DFT results

At the hybrid DFT (HSE06) level, PbSiGe2 (C2/m) shows a density of states within about 0.2 eV of the Fermi level of 0.026 states/eV per atom.
At the LDA+SOC level, Zr3TaC (Pm-3m) (on the lattice of Ti3TaC) shows a density of states within about 0.2 eV of the Fermi level of 0.661 states/eV per atom.
At the AM05 level, CrCu5 (Cmmm) (remark: not the ground state) shows a density of states within about 0.2 eV of the Fermi level of 0.495 states/eV per atom, a spin polarisation near the Fermi level of 3.60 % and a largest spin moment on one atom of 3.162 μB.
At the optB88-vdW level, 3R-niobium diselenide shows a density of states within about 0.2 eV of the Fermi level of 0.988 states/eV per atom and a mean Fermi velocity of 2.189 10⁵ m/s.
According to vdW-DF-C09, BaRu2BGe2 (P4/mmm) has a density of states within about 0.2 eV of the Fermi level of 0.343 states/eV per atom.
At the DFT-PBEsol level, Zr6GaGe (P-6m2) (remark: doubtful) shows a density of states within about 0.2 eV of the Fermi level of 0.624 states/eV per atom.
At the optB88-vdW level, Mg3AuN (Pm-3m) shows a density of states within about 0.2 eV of the Fermi level of 0.274 states/eV per atom, a shear modulus (Hill average) of 51.28 GPa, a Young's modulus (Hill average) of 129.3 GPa, an elastic constant C11 of 152.1 GPa, an elastic constant C12 of 58.89 GPa and an elastic constant C44 of 54.67 GPa.
At the DFT-PBEsol level, Al2NP (P-4m2) (-0.8% uniaxial strain along [100]) (remark: doubtful: the average over energy may be far from the value at the Fermi level itself, and can even change the other way) shows a density of states within about 0.2 eV of the Fermi level of 0.138 states/eV per atom.
According to N12, FePdPt2 (P4/mmm) (+0.75% uniaxial strain along [110]) has a density of states within about 0.2 eV of the Fermi level of 1.152 states/eV per atom, a largest spin moment on one atom of 3.034 μB, an energy relative to the unstrained cell of 0.584 meV/atom and a uniaxial stress, positive in tension of 1.773 GPa.
According to DFT (LDA), HfZr2TiN4 (Cmmm) has a density of states within about 0.2 eV of the Fermi level of 0.395 states/eV per atom.
At the HSEsol level, IrNiCuAl (F-43m) shows a density of states within about 0.2 eV of the Fermi level of 0.312 states/eV per atom and a mean Fermi velocity of 6.434 10⁵ m/s.
At the DFT (LDA) level, Ba2IrAgC (P4/mmm) shows a density of states within about 0.2 eV of the Fermi level of 0.441 states/eV per atom.
At the WC level, RhPdCuAl (F-43m) (+2% biaxial strain in the (111) plane) shows a density of states within about 0.2 eV of the Fermi level of 0.282 states/eV per atom and a mean Fermi velocity of 6.202 10⁵ m/s.
According to BEEF-vdW, Ba2Au4ZnGaIn2 (C222) (-1% biaxial strain in the (001) plane) has a density of states within about 0.2 eV of the Fermi level of 0.584 states/eV per atom, an energy relative to the unstrained cell of 0.523 meV/atom and a mean in-plane stress, positive in tension of -0.382 GPa.
At the SCAN level, CdScS2 (R-3m) (on the lattice of MgScS2) shows a density of states within about 0.2 eV of the Fermi level of 0.633 states/eV per atom and a mean Fermi velocity of 2.719 10⁵ m/s.
According to BEEF-vdW, LaCo2Si2 (I4/mmm) (on the lattice of LaOs2Si2) has a density of states within about 0.2 eV of the Fermi level of 0.751 states/eV per atom, a spin polarisation near the Fermi level of 22.96 % and a largest spin moment on one atom of 0.668 μB.
At the DFT (r2SCAN) level, In3AlAs2Bi2 (P3m1) (on the lattice of In3AlAs2Sb2) shows a density of states within about 0.2 eV of the Fermi level of 0.079 states/eV per atom.
At the hybrid DFT (HSE06) level, RuNiIr (I4mm) (on the lattice of RuNiCu) shows a density of states within about 0.2 eV of the Fermi level of 0.776 states/eV per atom and a mean Fermi velocity of 5.949 10⁵ m/s.
At the WC level, L12 NbRh3 (+3% biaxial strain in the (110) plane) shows a density of states within about 0.2 eV of the Fermi level of 0.630 states/eV per atom, a mean Fermi velocity of 4.805 10⁵ m/s, an energy relative to the unstrained cell of 42.68 meV/atom and a mean in-plane stress, positive in tension of 15.13 GPa.
At the OFR2 level, TaNiAl (P-6m2) (on the lattice of TaNiGa) shows a density of states within about 0.2 eV of the Fermi level of 0.786 states/eV per atom, a mean Fermi velocity of 2.363 10⁵ m/s, a spin polarisation near the Fermi level of -10.34 % and a largest spin moment on one atom of 0.087 μB.
At the DFT-PBEsol level, CaMgAgY (F-43m) (+3.6% uniaxial strain along [110], other dimensions held) shows a density of states within about 0.2 eV of the Fermi level of 0.767 states/eV per atom, a mean Fermi velocity of 4.019 10⁵ m/s, an energy relative to the unstrained cell of 7.541 meV/atom and a uniaxial stress, positive in tension of 2.533 GPa.
At the rVV10 level, PtSnTe3S (P3m1) (+1% uniaxial strain along [11-20], other dimensions held) shows a density of states within about 0.2 eV of the Fermi level of 0.520 states/eV per atom, an energy relative to the unstrained cell of 0.805 meV/atom and a uniaxial stress, positive in tension of 0.935 GPa.
At the PBEsol+SOC level, Pt6SnSb (Fm-3m) shows a density of states within about 0.2 eV of the Fermi level of 0.514 states/eV per atom.
According to DFT-PBEsol, Hf2Nb2N3 (Imm2) has a density of states within about 0.2 eV of the Fermi level of 0.402 states/eV per atom, a shear modulus (Hill average) of 138.5 GPa, a Young's modulus (Hill average) of 353.1 GPa, a Poisson's ratio (Hill average) of 0.275, a longitudinal speed of sound in a polycrystal of 6.301 km/s and a transverse speed of sound in a polycrystal of 3.510 km/s.
According to HSE06+D3(BJ), Al2B (P-3m1) (on the lattice of Al2C) has a density of states within about 0.2 eV of the Fermi level of 0.293 states/eV per atom and a mean Fermi velocity of 10.08 10⁵ m/s.
At the DFT (r2SCAN) level, NbMo2 (Cmcm) shows a density of states within about 0.2 eV of the Fermi level of 0.481 states/eV per atom.
At the hybrid DFT (HSE06) level, orthorhombic VIr (-0.5% uniaxial strain along [100]) shows a density of states within about 0.2 eV of the Fermi level of 0.143 states/eV per atom, an energy relative to the unstrained cell of 0.513 meV/atom and a uniaxial stress, positive in tension of -2.355 GPa.
According to hybrid DFT (HSE06), Mo6CuAg (Pm-3) has a density of states within about 0.2 eV of the Fermi level of 0.545 states/eV per atom.
According to DFT (LDA), MgHgS2 (I41/amd) (on the lattice of MgCdS2) has a density of states within about 0.2 eV of the Fermi level of 0.139 states/eV per atom.
According to DFT-PBEsol, SrAu2CuSn (I-4m2) has a density of states within about 0.2 eV of the Fermi level of 0.435 states/eV per atom, a Drude plasma energy (mean over directions) of 5.281 eV, a Drude plasma energy (in the basal plane) of 5.605 eV, a Drude plasma energy (along c) of 4.563 eV, a resistivity times mean free path, ρλ (mean over directions) of 13.93 10⁻¹⁶ Ω m² and a resistivity times mean free path, ρλ (in the basal plane) of 12.44 10⁻¹⁶ Ω m².
At the DFT (LDA) level, SnSi5 (P3m1) (on the lattice of GeSi5) shows a density of states within about 0.2 eV of the Fermi level of 0.122 states/eV per atom.
At the DFT (r2SCAN) level, TaNb3Mo4 (Pmmm) (remark: doubtful) shows a density of states within about 0.2 eV of the Fermi level of 0.598 states/eV per atom.